Simulation summary

rhombohedral BaTiO3 (R3m), interstitial Mo
functional: DFT (r2SCAN)
Bader charge of the Mo atom in charge state +2: 1.48 e
Bader charge of the Mo atom in charge state +1: 1.30 e

AlInP2 (No. 115), Mo at the In position
functional: DFT (r2SCAN)
Bader charge of the Mo atom in charge state +1: 1.09 e

AlAs8Ga7 (No. 216), interstitial Mo atom, chemically ordered alloy
functional: DFT (r2SCAN)
Bader charge of the Mo atom in charge state +2: 0.59 e
Bader charge of the Mo atom in charge state +1: 0.36 e
Bader charge of the Mo atom in charge state 0: 0.23 e